First-principles data

When SrMg5Sn3 (Cmcm) is calculated with DFT (r2SCAN), the interband ε2 (3 eV) is 24 and the interband ε2 (5 eV) is 3.6. We ran DFT (r2SCAN) on SrTiTeO6 (P-31c) and found that its energy above hull is 0.0 meV/atom, its cohesive energy is 5.32 eV/atom, its density is 4.76 g/cm³ and its formation energy with spin-orbit coupling is -2.448 eV/atom.